Computed values

1. wurtz-stannite Li2CdSnS4: the study of doping limits (r²SCAN+rVV10, against HSE06's band edges) n-type doping limit below the conduction-band bottom 0.64 eV, p-type doping limit above the valence-band top 1.07 eV
2. Sc2TeS2 (Immm): the study of doping limits (r²SCAN+rVV10, against HSE06's band edges) n-type doping limit below the conduction-band bottom -0.24 eV, p-type doping limit above the valence-band top 0.39 eV, higher doping limit 0.39 eV
3. orthorhombic SnSe (Pnma): the study of doping limits (r²SCAN+rVV10, against HSE06's band edges) n-type doping limit below the conduction-band bottom -0.04 eV, p-type doping limit above the valence-band top -0.40 eV
4. Bi3SbTe6 (P21/m): the study of doping limits (r²SCAN+rVV10, against HSE06's band edges) n-type doping limit below the conduction-band bottom 0.09 eV
5. strontium phosphide (Sr3P4) (Fdd2): the study of doping limits (r²SCAN+rVV10, against HSE06's band edges) n-type doping limit below the conduction-band bottom -0.45 eV, p-type doping limit above the valence-band top -0.31 eV, higher doping limit -0.31 eV
6. wolframite InTaO4 (P2/c): the study of doping limits (r²SCAN, against HSE06's band edges) n-type doping limit below the conduction-band bottom 0.58 eV, p-type doping limit above the valence-band top 2.03 eV
7. monoclinic ZrO2: the study of doping limits (r²SCAN, against HSE06's band edges) n-type doping limit below the conduction-band bottom -0.42 eV, p-type doping limit above the valence-band top 1.10 eV
8. barium lanthanum zinc sulfide (BaLa2ZnS5) (I4/mcm): the study of doping limits (r²SCAN+rVV10, against HSE06's band edges) n-type doping limit below the conduction-band bottom -0.10 eV, p-type doping limit above the valence-band top 0.31 eV, higher doping limit 0.31 eV